Simulation summary

* Ca6AuZn5 (space group C2/m), Mg substituting for Zn (next to 8 Ca), 1 in 15: SG4 (remark: doubtful: it includes the strain energy of another functional's geometry) substitutional energy 0.29 eV
* TaPt2Ni (space group Pmmn): GGA-PBEsol lowest Γ-point phonon frequency excluding acoustic modes (imaginary reported as negative) 92.41 cm-1
* Ge5S2SeTe2 (space group Cm): GGA-PBEsol volume per atom 23.4 A^3/atom
* Mg5GaSn (space group P4/mmm), neutral Ga-on-Sn antisite, 28-atom cell: r²SCAN N(E) within ~0.4 eV of E_F 0.269 states/eV per atom
* titanium trisulfide, ultrathin sheet: TASK E_vac − E_CBM 4.72 eV
* Y5Pd4In (space group P4/mmm), La substituting for Y (14-fold site), 1 in 20: r²SCAN+SOC (remark: doubtful: it includes the strain energy of another functional's geometry) substitutional energy 0.33 eV
* Rb3KNa2Bi2 (space group P3m1), tellurium-for-bismuth substitution (TeBi) (site 1 of 2), 1-in-8 replacement: HSE net spin magnetic moment per cell 1 Bohr magnetons, maximum local spin moment 0.008 Bohr magnetons
* Cd5Zn5S8Te2 (space group P1), indium-for-cadmium substitution (InCd) (site 5 of 5), 1-in-10 replacement: r²SCAN substitutional energy 1.16 eV
* NaLa2C3O9F (space group P-6m2): HSE unit-cell edge length a 5.096 angstrom, cell parameter along the c axis 8.689 angstrom
* CsHg2GaSe4 (space group I222), (001) surface, 13.7 Å film: r²SCAN E_vac − E_CBM 3.87 eV
* TiNbPdZn (space group P4mm), (110) surface, 4.0 Å film: vdW-DF-cx electron work function 3.74 eV
* TiNi2Si3 (space group I4/mmm), (1 0 1) facet, slab thickness = 3.7 Å: AM05 N(E) within ~0.2 eV of E_F 0.557 states/eV per atom